Calculated properties

Crystal & Symmetry & Case & Theory & Remark & Result & lab value \\
\hline
Ag$_4$SbBi & #216 & - & WC & - & energy of formation 0.08 eV per atom & - \\
Sc$_3$ZnS & #63 & - & DFT (PBEsol) & without LO-TO splitting & top optical phonon 417 cm⁻¹ & - \\
Ta3TiO8 & I-42m & - & DFT (r2SCAN) & - & volume 10.6 Å³ per atom & - \\
PbZn6Te7 & R3m & - & WC & doubtful: it includes the strain energy of another functional's geometry & energy of formation -0.21 eV per atom & - \\
BaSrAl$_4$S$_8$ & #21 & +2% (100) biaxial strain, out-of-plane dimension fixed & TPSSh & - & computed band gap 4.84 eV & - \\
Ba$_2$LaNbO$_6$ & #12 & [010] axis strained uniaxially by -1.5% & HSE06+BSE & doubtful & binding energy of the lowest direct exciton 0.636 eV; energy of the lowest bright exciton 4.333 eV; refractive index at 589 nm with excitons 2.233 & - \\
Sr$_3$In$_4$O$_9$ & #155 & - & DFT (r2SCAN) & doubtful & hole mass (harmonic mean over directions) 1.962 m_e & - \\
HfZr3Si8 & Cm & Imm2 order & DFT (PBEsol) & - & density of states within about 0.4 eV of the Fermi level 0.263 states/eV per atom; energy relative to the Cm order -0.033 meV/atom & - \\
Cs$_6$OSe$_2$ & #164 & at 1.5 gigapascals & hybrid DFT (HSE06) & - & mean electron mass 0.36 electron masses & - \\
TiMnSb & #129 & - & hybrid DFT (HSE06) & - & computed band gap 0.00 eV & - \\
BaAg2Sn3 & P6/mmm & - & DFT (PBEsol) & - & lowest optical phonon at the zone centre (negative if imaginary) 33.04 cm⁻¹ & - \\
LaYO3 & R-3 & R-3 order with 61% unlike pairs & SevenNet-l3i5+D3(BJ) (machine-learned potential) & - & volume 16.0 Å³ per atom & - \\
LaYAl$_2$ & #38 & - & hybrid DFT (HSE06) & doubtful: it includes the strain energy of another functional's geometry & energy of formation -0.45 eV per atom & - \\
CS$_2$ & #64 & at 2 gigapascals & mBJ & - & mean electron mass 1.35 electron masses & - \\
Mg$_4$SSe$_2$Te & #5 & - & BLYP & - & volume 28.4 Å³ per atom & - \\
PbAg$_2$GeO$_4$ & #23 & at 4 gigapascals & hybrid DFT (HSE06) & - & volume 14.3 Å³ per atom & - \\
Ge$_5$Te$_6$ & #166 & +2% (0001) biaxial strain & TASK & - & computed band gap 0.00 eV & - \\
Cu2SnTe3 & Imm2 & - & DFT (r2SCAN) & - & volume 28.7 Å³ per atom & - \\
GaAl4P2As3 & I-4m2 & - & MACE-MPA-0 (machine-learned potential) & without LO-TO splitting & top optical phonon 399 cm⁻¹ & - \\
Nb$_3$VSe$_{10}$ & #6 & -1% (001) biaxial strain & BEEF-vdW & - & computed band gap 0.00 eV & - \\
LaPt & P63/mmc & - & DFT (PBEsol) & - & energy of formation -1.05 eV per atom & LaPt (Cmcm): formation enthalpy = -199 kJ/mol (298 K, high temperature calorimetry) \\
AlBPSb & #6 & -2% (001) biaxial strain & DFT (PBEsol) & - & reflectance at 589 nm 36.73 %; refractive index at 589 nm 3.896; extinction coefficient at 589 nm 0.813; refractive index at 193 nm 1.240; extinction coefficient at 193 nm 2.761 & - \\
ZrTi$_2$Si$_3$ & #139 & using the ZrPd$_2$Si$_3$ cell parameters & DFT (r2SCAN) & - & computed band gap 0.00 eV & - \\
CdSr$_2$MnO$_5$ & #71 & - & vdW-DF2 & not the ground state & volume 14.7 Å³ per atom & - \\